Simulation summary

formula & space group & method & zero-frequency electronic refractive index & high-frequency dielectric constant ε∞ & real refractive index (589 nm) & long-wavelength refractive-index anisotropy & 589 nm birefringence & νd & observed \\
\hline
Cs₂(AsF₆)F₂ & C2/m & r2SCAN shifted to the HSE06 gap & 1.40 & 1.95 & 1.41 & 0.115 & 0.136 & 43 & - \\
Ca₂Mn₂Si₄O₁₁(OH)₄·2H₂O & C2 & r2SCAN+U shifted to the HSE06 gap & 1.66 & 2.75 & 1.68 & 0.060 & 0.065 & 39 & Ca2Mn2(Si4O11(OH)2)(OH)2(H2O)2 (ruizite): refractive index 1.663 (at 589 nm, least principal value) \\